GGA-PBEsol predicts that AsO7VZn2 (No. 8) has a calculated widest DOS gap near the Fermi level EF of 2.556 eV and a calculated gap between the highest occupied and lowest unoccupied levels of 2.556 eV.

GGA-PBEsol predicts that a (001)-oriented surface of yttrium hafnium oxide Y2HfO5 (No. 63) (5.4 Å film) has an EA of 1.49 eV.

optB88-vdW predicts that the indium aluminum oxide InAlO3 (No. 155) has a calculated widest DOS gap near the Fermi level EF of 2.561 eV and a calculated gap between the highest occupied and lowest unoccupied levels of 2.561 eV.

MACE-MPA-0 (machine-learned potential) predicts that HfN4Si2 (No. 6) has an atomic volume of 12.3 Å^3/atom.